DFT results

formula; system; method; remark; ν̃_harm [cm-1]; harmonic wavenumber with deuterium substituted for hydrogen [cm-1]
amorphous SiO2 with 4.1 OH per nm²; "band of the C-C stretch of CH bonded to two C and Hf (the lower in wavenumber of 2 such; one mode per cell) at the reacting site before the step O-H* + O-Hf(C5H5)(NMe2)2* → (O)2Hf(C5H5)(NMe2)* + HNMe2 (earlier: HfCp(NMe2)3 binds at O-H and loses NMe2 as HNMe2), 1.5 nm² cell"; r2SCAN+rVV10; "such values missed their lab check in r2SCAN+rVV10; one small patch, and a learned potential made the glass"; 1147; 1088